First-principles data

| compound | space group | functional | DOS(EF) [per eV per atom] |
|---|---|---|---|
| HfNb | P4/nmm, No. 129 | r2SCAN | 1.40 |
| Mg4Au5Ga | P4/mmm, No. 123 | r2SCAN | 0.28 |
| Sc6PtZn3 | P2_1/m, No. 11 | r2SCAN | 0.66 |
| Zr9Cu2P4 | P4/mbm, No. 127 | r2SCAN | 0.80 |
| In2Ta3S6 | R32, No. 155 | r2SCAN | 0.24 |
| Ni4RuAl5 | P4/mmm, No. 123 | r2SCAN | 0.45 |
| Sr2PtGa4Sn2 | I4/mmm | r2SCAN | 0.29 |
| YScCTe | P-6m2, No. 187 | r2SCAN | 0.14 |
| Hf2TiRu | P4/mmm, No. 123 | r2SCAN | 0.94 |
| MnRhGe | Ima2 | r2SCAN | 0.37 |
| Sr2PdAlO6 | I4/m | r2SCAN | 0.48 |
| Ba3AmTa2O9 | P-3m1 | r2SCAN | 0.22 |